DFT results

polar orthorhombic (Pca21) ZrO2 with Ge on 6.25% of the cation sites and Ce on 6.25% of the cation sites, stress-free, one quasi-random Zr28Ge2Ce2O64 cell, uniform polarization reversal through the tetragonal structure by r2SCAN+rVV10 (remark: not checked against measurements; the reversed state isn't stable) → kinetic barrier to reach the tetragonal polymorph 2.3 meV per formula unit
polar orthorhombic (Pca21) ZrO2 with Gd on 12.5% of the cation sites and compensating vacancies on 3.12% of the O sites, (111) film, +2% biaxial strain, Zr28Gd4O62 SQS cell, homogeneous polarization switching via the tetragonal phase by r2SCAN+rVV10 (remark: not checked against measurements; the polar phase is strongly distorted; a more distorted form of the stress-free polar phase is lower; the tetragonal structure is distorted; the reversed state isn't stable) → kinetic barrier to reach the tetragonal polymorph 1.5 meV per formula unit